## CuSiP₂ [I4̄2d]
AM05 results
electronic density of states near the Fermi level (within about 0.2 eV): 0.547 states/eV per atom